DD-PBE0 on HSE06 geometries predicts that a Ni substitutional on Zr in monoclinic ZrO₂ in No. 14 (charge +1, spin 1/2, about C1 symmetry, nucleus: Zr with 7 O at 2.03 to 2.47 Å, 2.47 Å from the atom with the most spin) (remark: not checked against measurements; a lower, rearranged state exists) has a quadrupole interaction constant eQV_zz/h for zirconium-91 of -52.5 MHz. DD-PBE0 on HSE06 geometries predicts that Al on Hf's site next to W on Hf's site in HfZrO4 in Pc (polar orthorhombic phase, Hf and Zr in alternate (001) planes, charge 0, spin 1/2, about C1 symmetry, nucleus: Zr with 7 O at 2.06 to 2.27 Å, 3.39 Å from the atom with the most spin) (remark: not checked against measurements) has a quadrupole interaction constant eQV_zz/h for zirconium-91 of 35.6 MHz.